According to HSE06 ΔSCF on r²SCAN geometries, a Zn atom (neighbours O at 1.98, 2.04, 2.09 and 2.14 Å; nearest metal Zn at 2.90 Å; 1.67 Å from the defect) at an O vacancy (charge +2; the missing O was bonded to 2 Ga and 1 Zn; nearest metals Zn at 1.7 Å, Ga at 2.6 Å, Ga at 2.8 Å, Ga at 3.6 Å and Ga at 3.7 Å) in low-density a-InGaZnO<sub>4</sub> (ρ = 5.24 g/cm³) (remark: not checked against measurements; a learned potential made the glass; includes a lasting rearrangement of the glass; without the cell's charged background, about 0.2 eV higher per unit of positive charge) has a ΔBE(Zn 2p) relative to the Zn mean in the defect-free film of 0.88 eV.